{"formula": "CdCuS₂", "sg": "P3m1, #156", "xc": "PBE+D3", "remark": "doubtful: it includes the strain energy of another functional's geometry", "energy of formation [eV per atom]": -0.39}
{"formula": "In₂GaFeTe₆", "sg": "P6̄m2, #187", "xc": "MACE-MPA-0 (machine-learned potential)", "energy of formation [eV per atom]": -0.11}
{"formula": "K₃NbO₈", "sg": "I4̄2m, #121", "xc": "r2SCAN", "remark": "doubtful: it includes the strain energy of another functional's geometry", "energy of formation [eV per atom]": -1.51}
{"formula": "LaAuIn", "sg": "P6̄2m, #189", "xc": "optB88-vdW", "remark": "doubtful: it includes the strain energy of another functional's geometry", "energy of formation [eV per atom]": -0.80}